[DFT (r2SCAN)] H at an interstitial site in amorphous In-Si oxide (In:Si = 5:1 at. ratio), charge state +1, H forms a hydroxyl on an O with two In neighbours (2.12, 2.17 Å), nearest other O 1.74 Å from H (remark: a learned potential made the glass; this method's wavenumbers just missed their lab check): harmonic O–H stretch wavenumber = 3153 cm-1
[DFT (r2SCAN)] interstitial H in amorphous In-Ge oxide (In:Ge = 5:1), charge +1, as a hydroxyl whose O is bonded to In at 2.21 Å, In at 2.23 Å, In at 2.29 Å, with the next O 1.85 Å from H (remark: a learned potential made the glass; this method's wavenumbers just missed their lab check): harmonic O–H stretch wavenumber = 3358 cm-1, O-H bond length = 0.985 Å, H Bader charge = 0.59 e
[DFT (r2SCAN)] amorphous indium silicon zinc oxide (In:Si:Zn = 3:1:2 in atomic ratio) with interstitial hydrogen, charge -1, H bonded to an O whose neighbours are Zn at 2.12 Å, In at 2.24 Å, In at 2.30 Å, next O at 1.6 Å from the H (remark: a learned potential made the glass; this method's wavenumbers just missed their lab check): harmonic O–H stretch wavenumber = 3192 cm-1, O-H bond length = 0.990 Å, H Bader charge = 0.61 e